Computed values

formula; symmetry; case; method; result
La2Te2S; Cmc21; -; r2SCAN+rVV10; ΔE_f -2.07 eV atom⁻¹
K2MnS2; Ibam; -; r2SCAN+rVV10; "C11 42.9 GPa; C12 25.8 GPa; C13 20.0 GPa; C22 54.0 GPa; C23 11.6 GPa; C33 62.4 GPa"
Sc-Zr-Pd compound ScZr2Pd; I4/mmm, no. 139; -; r2SCAN; "EFG tensor eigenvalue V_zz for Sc 1.25 ×10²¹ V/m²; asymmetry parameter η of the Sc EFG tensor 0.00; unsigned quadrupole coupling constant (QCC) of Sc 6.63 MHz; frequency of the uppermost Sc NQR line 1.42 MHz; EFG tensor eigenvalue V_zz for Pd -5.02 ×10²¹ V/m²; asymmetry parameter η of the Pd EFG tensor 0.00"
MgZn2MnS4 (magnesium zinc manganese sulfide); I-42m, no. 121; -; r2SCAN; "average Bader volume of Mg 6.3 Å^3; average Bader volume of Zn 13.4 Å^3; average Bader volume of Mn 14.1 Å^3; average Bader volume of S 30.0 Å^3"
Sr-Mg-Sn compound SrMg2Sn2; P4/nmm, no. 129; -; r2SCAN; "L* (CIELAB colour) 78; redness (a*) -5; CIE b* 3; C*_ab 5"
C5H9N2O8Tm; C2221, no. 20; -; r2SCAN+rVV10; "nearest-neighbour N–H distance 1.02 Å; nearest-neighbour H–C distance 1.09 Å; nearest-neighbour C–O distance 1.25 Å; nearest-neighbour Tm–O distance 2.24 Å"
BaSrNiIr; R3m; -; r2SCAN+rVV10; "slope of ln(magnetic moment) vs. ln(volume) -4.93; inverse volume compressibility 20.4 GPa"
Zr-Mn-Ga compound ZrMnGa2; P4/mmm, no. 123; -; r2SCAN; "EFG tensor eigenvalue V_zz for Zr 2.44 ×10²¹ V/m²; asymmetry parameter η of the Zr EFG tensor 0.37; unsigned quadrupole coupling constant (QCC) of Zr 10.4 MHz; frequency of the uppermost Zr NQR line 3.04 MHz; EFG tensor eigenvalue V_zz for Mn 5.78 ×10²¹ V/m²; asymmetry parameter η of the Mn EFG tensor 0.10"
Sc-Co-Ru-Sn compound Sc3CoRu2Sn3; P-62m, no. 189; -; r2SCAN; "Sc 3d orbital occupancy per atom 1.8; mean energy of the filled scandium 3d states measured from the Fermi level -1.94 eV; Co 3d orbital occupancy per atom 8.0; mean energy of the filled cobalt 3d states measured from the Fermi level -1.77 eV; Ru 4d orbital occupancy per atom 7.6; mean energy of the filled ruthenium 4d states measured from the Fermi level -1.82 eV"
Mg2HfVO6 (magnesium hafnium vanadium oxide); P1, no. 1; -; r2SCAN+U; "unsigned quadrupole coupling constant (QCC) of V 9.97 MHz; frequency of the uppermost V NQR line 2.13 MHz"
Cr2F5; C2/c; -; r2SCAN+U shifted to the HSE06 gap; "calculated absorption onset energy minus bandgap 0.01 eV; energy at which direct absorption first reaches 10 per micrometre 4.29 eV; α_direct at λ = 589 nm 0.00 per μm; ideal solar cell efficiency for a 0.5 μm thick absorber with direct absorption only 5.8 %"
La-Pd-Pt compound La2PdPt; R-3m, no. 166; -; r2SCAN; cell volume per atom 27.2 Å³ per atom
Na3Ca2NbSe6 (sodium calcium niobium selenide); C2/m, no. 12; -; r2SCAN+rVV10; average electron effective mass 1.10 m_e
CaLa2In3Te6 (calcium lanthanum indium telluride); C2/m, no. 12; -; r2SCAN+rVV10; Te 5p projected DOS at the Fermi level (states/eV per Te atom) 0.32
C5H9BCl3CuNO3; Cc, no. 9; -; r2SCAN+rVV10; "EFG tensor eigenvalue V_zz for N 1.56 ×10²¹ V/m²; asymmetry parameter η of the N EFG tensor 0.15; unsigned quadrupole coupling constant (QCC) of N 0.772 MHz; frequency of the uppermost N NQR line 0.608 MHz; EFG tensor eigenvalue V_zz for Cu -13.3 ×10²¹ V/m²; asymmetry parameter η of the Cu EFG tensor 0.04"
Mg-Ag-Sn compound MgAg8Sn2; Immm, no. 71; Mössbauer signal from 119Sn nuclei; r2SCAN; "isomer shift at Sn nuclei (CaSnO3 or SnO2 standard) 2.29 mm/s; QS(Sn) 0.47 mm/s; EFG tensor eigenvalue V_zz for Sn -5.63 ×10²¹ V/m²; asymmetry parameter η of the Sn EFG tensor 0.31"
Y-Sc-Ni compound YSc3Ni8; P3m1, no. 156; -; r2SCAN; "L* (CIELAB colour) 83; redness (a*) -3; CIE b* 3; C*_ab 4"
Y3InTe6 (yttrium indium telluride); Cmc21, no. 36; -; r2SCAN+rVV10; "C11 92.1 GPa; C12 25.6 GPa; C13 27.4 GPa; C22 75.0 GPa; C23 20.8 GPa; C33 89.2 GPa"
C14H10N4O6Zn; P-1, no. 2; -; r2SCAN+rVV10; "nearest-neighbour O–H distance 0.98 Å; nearest-neighbour C–H distance 1.08 Å; nearest-neighbour C–N distance 1.16 Å; nearest-neighbour C–O distance 1.24 Å; minimum C–C interatomic distance 1.38 Å; nearest-neighbour Zn–O distance 2.10 Å"
Mg-Au compound Mg3Au2; P-3m1, no. 164; -; r2SCAN; "volume-normalized absorption cross section of a small nanosphere in water (400–700 nm) 17 μm²/μm³; volume-normalized absorption cross section of a small nanosphere in water (700–1350 nm) 5.9 μm²/μm³"
K3CeY3Se8; R-3m; -; r2SCAN + spin-orbit coupling; "valence-band spin splitting 0.00 meV; valence-band spin-splitting constant 0.00 eV Å; spin splitting Δ_CB 0.00 meV; conduction band spin splitting parameter α_c 0.00 eV Å"
Y2Pd3AuGa4; P-4m2; -; r2SCAN; N(E_F) 0.54 per eV per atom
Ga2HfCl6 (gallium hafnium chloride); P-31m, no. 162; -; r2SCAN+rVV10; "effective hole mass parallel to the ab plane 0.52 m_e; m*_h,∥c 4.0 m_e"
AlCrF6 (aluminum chromium fluoride); P-31c, no. 163; -; r2SCAN+U shifted to the HSE06 gap; "long-wavelength refractive index 1.50; electronic dielectric constant 2.25; refractive index at 589 nm 1.51; birefringence in the long-wavelength limit 0.004; double refraction for 589 nm light 0.004; Abbe no. 78"
La2PtBr2 (lanthanum platinum bromide); R-3m, no. 166; -; r2SCAN+rVV10; ΔE_f -1.73 eV atom⁻¹
Mg5Rh6As (magnesium rhodium arsenide); Immm, no. 71; -; r2SCAN; "hyperbolic spectral bandwidth Δ(ħω) 0.00 eV; interband ε_2 averaged over 800–2500 nm 27"
Cs2InVI6 (cesium indium vanadium iodide); C2/m, no. 12; -; r2SCAN+U+rVV10; "⟨q_Bader⟩(Cs) 0.85 e; ⟨q_Bader⟩(In) 0.72 e; ⟨q_Bader⟩(V) 1.41 e; ⟨q_Bader⟩(I) -0.64 e"
AcCrGeO6; P-31c, no. 163; -; r2SCAN+U; ΔE_f -2.44 eV atom⁻¹
Y3RhC4; Immm; -; r2SCAN; interband ε_2 averaged over 800–2500 nm 13
V3CSb; Cmcm, no. 63; -; r2SCAN; (ρλ)_max (worst transport axis) 76.0 ×10⁻¹⁶ Ω m²
BaAgBiSe3 (barium silver bismuth selenide); P21/m, no. 11; -; r2SCAN+rVV10; ΔE_f -1.03 eV atom⁻¹
Cr-Fe-Rh compound CrFe2Rh3; Cmmm, no. 65; -; r2SCAN; "(ρλ)_max (worst transport axis) 21.8 ×10⁻¹⁶ Ω m²; charge-current spin polarization P_j 30 %"